Simulation summary

Task: estimate the revTPSS result for a neutral Si antisite on the Ge site (Si_{Ge}) (site 1 of 7) in monoclinic Ge7 Si4 Sn1 [Pm, no. 6] (relative to the pure elements, supercell of 24 atoms) (remark: doubtful: it includes the strain energy of another functional's geometry).
Answer: defect formation energy 0.1 eV

Task: estimate the r2SCAN result for a (101̄0)-oriented surface of trigonal Ag1 Al5 [P3̄m1, no. 164] (9.9 Å thin film).
Answer: calculated band gap 0.0 eV

Q: What does PBEsol give for a (010)-oriented surface of orthorhombic Cl1 Gd1 O3 Se1 [Pnma, no. 62] (3.5 Å thin film)?
A: The electron affinity is 4.2 eV.

Task: estimate the HISS result for a (112̄0)-oriented surface of rhombohedral ordered GeS₀.₂Se₀.₆Te₀.₂ [R3m, no. 160] (4.0 Å thin film).
Answer: electron affinity 3.8 eV

Q: What does r2SCAN give for hexagonal Ag7 Au2 [P6̄2m, no. 189]?
A: The lattice constant a is 8.031 Å and the lattice constant c is 2.822 Å.

Task: estimate the HSE06 result for hexagonal C1 Hf1 Nb1 S1 [P6̄m2, no. 187] (remark: doubtful: it includes the strain energy of another functional's geometry).
Answer: energy of formation -1.2 eV per atom

Task: estimate the HSE06 result for substitutional Cu on the Mg site (Cu_{Mg}) (site 3 of 3) in orthorhombic Al1 Mg2 Pt3 [Cmmm, no. 65] (1/12 substitution).
Answer: density of states within about 0.4 eV of the Fermi level 0.169 states/eV per atom

Task: estimate the r2SCAN result for substitutional I on the Te site (I_{Te}) (next to 1 Cd and 3 Mg) in trigonal Cd3 Mg3 S4 Te2 [P3m1, no. 156] (1/8 substitution) (remark: doubtful: the moment doesn't fit the electron count, so bands are partly filled on this k-mesh).
Answer: net spin moment of the cell 0.548 μB and largest spin moment on one atom 0.020 μB

Task: estimate the r2SCAN result for substitutional Cu on the Ni site (Cu_{Ni}) (site 6 of 6) in trigonal Co5 Ni6 Pt3 [P3m1, no. 156] (16.7% Cu doping).
Answer: density of states within about 0.4 eV of the Fermi level 0.919 states/eV per atom, spin polarisation near the Fermi level -67.92 %, net spin moment of the cell 13.66 μB and largest spin moment on one atom 2.010 μB

Task: estimate the PET-MAD-S 1.6+D3(BJ) (machine-learned potential) result for a (100)-oriented surface of orthorhombic In3 N1 P2 [Imm2, no. 44] (7.9 Å thin film).
Answer: surface energy 0.9 J/m²

Q: What does vdW-DF-C09 give for monoclinic Ag1 Cd1 In2 Na1 S6 Zn1 [Pm, no. 6]?
A: The mean electron mass is 0.15 electron masses.

Q: What does SevenNet-0 (machine-learned potential) give for orthorhombic Fe1 Pt1 Sn6 Sr2 [Amm2, no. 38]?
A: The energy of formation is -0.5 eV per atom.

Task: estimate the optB88-vdW result for a (110)-oriented surface of tetragonal C2 Hf1 N1 Ti2 [I4mm, no. 107] (6.6 Å thin film).
Answer: calculated band gap 0.0 eV

Q: What does r2SCAN give for a (101̄0)-oriented surface of rhombohedral Al1 Ga2 Pd4 Sc1 [R3̄m, no. 166] (5.1 Å thin film)?
A: The work function is 4.2 eV.

Task: estimate the LDA result for Pb substituting for In in InGaZnO4 [R3m] (1 in 4) (remark: doubtful).
Answer: calculated widest gap near the Fermi level 0.580 eV
When undoped InGaZnO4 (R-3m) is measured, the band gap is 3.5 eV (single crystal).

Task: estimate the MS-B86bl result for substitutional Rh on the In site (Rh_{In}) in cubic Au1 In2 [Fm3̄m, no. 225] (1/16 substitution) (remark: doubtful).
Answer: density of states within about 0.4 eV of the Fermi level 0.405 states/eV per atom

Task: estimate the PBEsol result for substitutional Cl on the O site (Cl_{O}) (next to 2 Ca and 3 Ti) in orthorhombic Ca1 O4 Ti2 [Cmcm, no. 63] (1/24 substitution).
Answer: density of states within about 0.4 eV of the Fermi level 0.425 states/eV per atom

Q: What does r2SCAN give for a (100)-oriented surface of tetragonal Au2 Rh1 Y1 [I4/mmm, no. 139] (6.0 Å thin film)?
A: The mean distance to the nearest neighbour is 2.829 Å, the distance between the film's outermost nuclei is 4.057 Å and the shortest distance between two atoms is 2.798 Å.

Q: What does PBEsol give for a (110)-oriented surface of monoclinic In2 Te1 [C2/m, no. 12] (8.2 Å thin film)?
A: The calculated smallest direct gap is 0.408 eV.

Q: What does LDA give for a (010)-oriented surface of monoclinic As1 B3 P1 Sb1 [Cm, no. 8] (3.4 Å thin film)?
A: The ionization potential is 5.5 eV.

Task: estimate the HSE06 result for a (101)-oriented surface of tetragonal Ag4 Ca5 Zn1 [P4/mmm, no. 123] (10.7 Å thin film) (remark: doubtful: it includes the strain energy of another functional's geometry).
Answer: surface energy 0.8 J/m²

Task: estimate the PBEsol+D3(BJ) result for a nanosheet of monoclinic Ga6 S1 Se3 Te2 [Cm, no. 8] (1 monolayer).
Answer: hole mass (harmonic mean over directions) 0.471 m_e

Q: What does AK13 give for a neutral Ga antisite on the As site (Ga_{As}) (site 5 of 6) in monoclinic Al4 As6 Ga1 In1 [Pm, no. 6] (24-atom host supercell)?
A: The largest spin moment on one atom is 0.424 μB.

Task: estimate the HSE06 result for a (100)-oriented surface of tetragonal Ag5 Br1 F4 [I4/m, no. 87] (3.9 Å thin film).
Answer: calculated band gap 2.4 eV

Q: What does r2SCAN give for substitutional Hf on the La site (Hf_{La}) in tetragonal La1 Mg1 Si2 [I4₁/amd, no. 141] (1/8 substitution)?
A: The density of states within about 0.4 eV of the Fermi level is 0.267 states/eV per atom.

Q: What does HSE06 give for a (010)-oriented surface of orthorhombic Au1 K1 Se1 [Cmcm, no. 63] (4.1 Å thin film)?
A: The mean distance to the nearest neighbour is 2.717 Å, the distance between the film's outermost nuclei is 3.328 Å and the shortest distance between two atoms is 2.431 Å.

Task: estimate the HSE06 result for rhombohedral La2 O6 Ru1 Sr1 [R3̄, no. 148].
Answer: lattice constant a 6.093 Å and lattice constant c 13.74 Å

Task: estimate the PBEsol result for a (100)-oriented surface of tetragonal Pd1 Sn2 Sr1 Zn1 [P4/nmm, no. 129] (9.1 Å thin film) (remark: doubtful).
Answer: density of states within about 0.2 eV of the Fermi level 0.558 states/eV per atom

Q: What does r2SCAN+rVV10 give for a (110)-oriented surface of tetragonal Cu2 Pd1 Y3 [P4/mmm, no. 123] (7.3 Å thin film)?
A: The surface energy is 1.3 J/m².

Q: What does PBEsol give for tetragonal Mo1 Nb7 [I4/mmm, no. 139]?
A: The density of states within about 0.2 eV of the Fermi level is 1.272 states/eV per atom, the shear modulus (Hill average) is 26.04 GPa, the Young's modulus (Hill average) is 74.75 GPa, the elastic constant C11 is 225.3 GPa, the elastic constant C12 is 208.1 GPa and the elastic constant C13 is 146.3 GPa.

Task: estimate the PBEsol result for substitutional Zn on the Ge site (Zn_{Ge}) (9-fold site) in monoclinic Au2 Ge3 Sr2 [P2₁/m, no. 11] (1/12 substitution).
Answer: density of states within about 0.4 eV of the Fermi level 0.357 states/eV per atom

Task: estimate the AM05 result for orthorhombic Ni6 Ta1 V2 Zn3 [Cmmm, no. 65] (remark: doubtful: it includes the strain energy of another functional's geometry).
Answer: energy of formation -0.3 eV per atom